When a (110)-oriented film of InZnSr4 (about 8 Å thick) is calculated with PBEsol, the workfunction is 2.86 eV.
We ran OFR2 on an Au atom occupying a Ni lattice site (AuNi) (next to 12 Al) in Al8Ni3 (C2/m) (1 in 9) (remark: doubtful: it includes the strain energy of another functional's geometry) and found that its substitution energy E_sub is 0.75 eV.
When a neutral In vacancy (site 3 of 7) in In7AlN8 (P3m1) (48-atom cell) is calculated with B3PW91 (remark: doubtful), the calculated largest energy gap near the Fermi level is 0.804 eV and the calculated HOMO-LUMO gap is 0.804 eV.
When a (100) slab of BiCaO2I (I4mm) (4.0 Å film) is calculated with TASK, the ionization potential (IP) is 5.69 eV.
When the (11-20) surface of LaSF (P-6m2) (8.2 Å film) is calculated with PBEsol, the ionization potential (IP) is 5.29 eV.
When a Nb atom occupying a Pt lattice site (NbPt) in PtSn3S7Te (R3m) (1 in 4) is calculated with PBEsol+DMFT, the largest local d moment surviving at long times in the paramagnet is 0.641 Bohr magnetons and the max. d-shell μ_inst is 1.713 Bohr magnetons.
We ran r2SCAN+rVV10 on a Sc atom occupying a Hf lattice site (ScHf) (next to 6 Au and 4 Rh) in Au3RhHf2 (P4mm) (1 in 8) and found that its average DOS within approximately ±0.4 eV of the Fermi level is 0.403 states/eV per atom.
We ran AM05 on Al3NbTi2 (Cmmm) and found that its average DOS within approximately ±0.4 eV of the Fermi level is 0.708 states/eV per atom.
We ran PBEsol on a Si atom occupying a N lattice site (SiN) (site 3 of 6) in AlScN2 (Pm) (1 in 12) and found that its substitution energy E_sub is 7.73 eV.
When Mg2MnI3Br3 (P1) is calculated with rVV10, the formation enthalpy is -1.34 eV atom⁻¹.
When a (100) slab of Ga2CuSc2 (P4/mbm) (9.7 Å film) is calculated with PBEsol, the workfunction is 3.32 eV.
We ran TM on the (110) surface of LaInPo2 (Amm2) (9.7 Å film) (remark: doubtful: it includes the strain energy of another functional's geometry) and found that its specific surface energy is 0.52 J/m².
When a neutral C vacancy defect (VC) (site 2 of 2) in Zr5C4N (Immm) (30-atom cell) is calculated with optB86b-vdW, the average DOS within approximately ±0.4 eV of the Fermi level is 0.215 states/eV per atom.
We ran LDA on a neutral Hf vacancy defect (VHf) (site 2 of 4) in TaHf4SSe9 (P1) (30-atom cell, from the pure elements) (remark: doubtful: it includes the strain energy of another functional's geometry) and found that its defect formation energy is 5.59 eV.
We ran r²SCAN on a neutral Ru vacancy (site 2 of 3) in Sc4Ru3Pd (P4/mmm) (32-atom cell, from the pure elements) and found that its defect formation energy is 1.04 eV.
When a (100) slab of IrLaGe2Si (I4mm) (8.8 Å film) is calculated with r2SCAN+SOC, the average DOS within approximately ±0.2 eV of the Fermi level is 0.480 states/eV per atom.
We ran PET-OMat-S (machine-learned potential) on Ni4PtPd4Co4 (I4/m) and found that its average volume per atom is 12.7 Å³/atom.
When a neutral O vacancy defect (VO) (site 3 of 3) in Cu3Ba2O5 (Cmmm) (50-atom cell) is calculated with BLYP, the average DOS within approximately ±0.4 eV of the Fermi level is 0.284 states/eV per atom.
When a neutral Mn-on-Ge antisite (MnGe) in a sheet of Mn2GeI6 (36-atom cell, from the pure elements) is calculated with PBEsol (remark: not the ground state), the defect formation energy is 0.00 eV.
When GaMoO3 (C2/c) is calculated with PBEsol (remark: not the ground state), the Debye temperature derived from elastic moduli is 381.1 K.
When Al2GeS (I-42d) is calculated with r²SCAN, the calculated bandgap is 1.48 eV.
We ran PBEsol on Sn3GaPt2Ca2 (Cm) and found that its formation enthalpy is -0.78 eV atom⁻¹.
We ran vdW-DF-cx on a neutral In vacancy (5-fold site) in CaPt2In7 (I4/mmm) (30-atom cell, from the pure elements) (remark: doubtful: it includes the strain energy of another functional's geometry) and found that its defect formation energy is 1.37 eV.
We ran PBEsol on a (001) slab of Zr6N2O (Pnnm) (9.7 Å film) and found that its average DOS within approximately ±0.2 eV of the Fermi level is 0.704 states/eV per atom.
When ZnCa2O3 (Immm) is calculated with r2SCAN+D3(BJ)-ATM, the average volume per atom is 12.2 Å³/atom.
When ZnAlSbTe (R3m) is calculated with PET-OMAD-S (machine-learned potential), the bulk elastic modulus is 49 GPa.
We ran HSE06 on Zn2Hg4Se3Te3 (Pm) and found that its calculated HOMO-LUMO gap is 0.016 eV.
When SnSi2Ge3C2 (Pmm2) is calculated with HSE06, the average DOS within approximately ±0.4 eV of the Fermi level is 0.220 states/eV per atom.
We ran HSE06 on a Hf atom occupying a Ca lattice site (HfCa) in lakargiite (calcium zirconate) (1 in 8) and found that its calculated largest energy gap near the Fermi level is 5.686 eV and its calculated HOMO-LUMO gap is 0.000 eV.
We ran PET-OMat-S+D3(BJ) (machine-learned potential) on ScSiTe3 (P-31m) and found that its bulk elastic modulus is 29 GPa.
We ran HSE06 on AlAgPtY3Mg3 (P-6) and found that its calculated bandgap is 0.00 eV.
We ran r²SCAN on a (10-10) slab of Nb2TiC (P63/mmc) (8.0 Å film) and found that its specific surface energy is 2.67 J/m².